Simulation summary

interstitial O near the interface of SiO2 on 4H-SiC(1-100) (4.7 Å into the amorphous SiO2 from interface 2, bonded to 1 O + 1 Si at charge 0, bonded to 2 Si at charge -2) was studied in HSE06 (remark: one site in one model), where its integrated spin density in charge state 0 equals 0.00 μ_B, its nearest-neighbour distance of the O atom (O–O), q = 0 equals 1.435 Å and its intrinsic atomic orbital charge, O atom, q = 0 equals -0.49 e.
A W atom (bonded to 6 C, and to W of the surface) of intact adsorbed W(CO)6 on pristine W(110) (surface coverage 0.88 nm⁻²) was studied in RPBE ΔSCF on r2SCAN+rVV10 geometries (remark: its lab check passed, but had no case like this; partly dissociated, with a bond stretched by over 18%; at best metastable, as a reacted form is lower; less sure for a transition metal in a compound), where its W 4f7/2 BE (vs. EF, one-point calibration to experiment) equals 31.47 eV and its W 4f7/2 chemical shift referenced to the substrate's own W 4f7/2 line equals 0.08 eV.
Within optB88-vdW//rev-vdW-DF2, the decomposition of surface-bound RuCl4 to surface-bound RuCl3 and Cl on Ru(0001) with 7.9 coadsorbed CO per nm² (cell cross-section 1.02 nm^2) (remark: the same calculation in rev-vdW-DF2 missed its lab check on clean surfaces' barriers) is found to have a transition-state energy relative to the adsorbed reactant of 0.27 eV, an apparent activation barrier, referenced to the gas-phase reactant of -3.58 eV and a transition-state destabilization relative to the clean surface, both energies referenced to the gas (positive = less stable) of 2.19 eV.
The band of the bend of OH bonded to Ga and W (the 3rd highest in wavenumber of 3 such; one mode per cell) at the reacting site after the step O-WF5* + H2O → O-WF4(OH)* + HF (earlier: WF6 binds at O-H and loses F as HF) on amorphous InGaZnO4 with 6.9 OH/nm² (supercell cross-section 1.2 nm²) was studied in PBEsol (remark: not checked against measurements; one small patch, and a learned potential made the glass; the product may have lower forms; rough, from few k-points), where its total in-plane IR intensity per cell (both components added) equals 16 km/mol.
Within LDA, layered hexagonal (held flat) Al0.75Sc0.25N with O on 6.25% of the anion sites and compensating vacancies on 2.08% of the cation sites (clamped to the wurtzite phase's (0001) plane at +3% biaxial strain, one quasi-random Al35Sc12N45O3 cell) (remark: not checked against measurements) is found to have an energy above the wurtzite film of 68.0 meV per formula unit.
SiCl4* → SiCl3* + Cl* on Ni(111) was studied in harmonic transition-state theory on rev-vdW-DF2 (remark: this method missed its lab check on barriers), where its log₁₀ of the forward rate constant kf (s⁻¹) at 200 °C equals 8.8, its log₁₀ of the forward rate constant kf (s⁻¹) at 300 °C equals 9.4, its log₁₀ of the forward rate constant kf (s⁻¹) at 400 °C equals 9.9, its log₁₀(k_−1/s⁻¹), reverse step, per site with θ = 1 for each reacting adsorbate, T = 300 °C equals -4.8 and its log10 of the reaction probability per gas-surface collision at 300 °C equals -2.7.
A Ga atom (bonded to 3 O and 1 H; to 4 O without the defect; 1.80 Å from the defect) at an O vacancy holding one H (charge +1; as H on metal; the missing O was bonded to 2 Ga and 1 Zn; nearest metals Ga at 1.9 Å, Ga at 1.9 Å, Zn at 2.3 Å, Zn at 3.6 Å and Zn at 3.7 Å) in amorphous indium gallium zinc oxide with an atomic ratio of In:Ga:Zn = 1:4:1 was studied in LAK on r2SCAN geometries (remark: such values missed their lab check; a learned potential made the glass), where its ⁷¹Ga C_Q equals -27.4 MHz.
Within HSE06, O_i point defect near the interface of a-Al2O3 on a-SiO2 (d = 3.4 Å into a-Al2O3 (interface 1), coordination 1 O + 1 Si for charge +1 and 2 Si for charge -2) (remark: one site in one model; its depth differs with its charge) is found to have an integrated spin density in charge state +1 of 1 μ_B, a nearest-neighbour distance of the O atom (O–O), q = +1 of 1.310 Å, an intrinsic atomic orbital charge, O atom, q = +1 of -0.25 e and a largest Hirshfeld atomic magnetic moment, on O, in charge state +1 of 0.56 μ_B.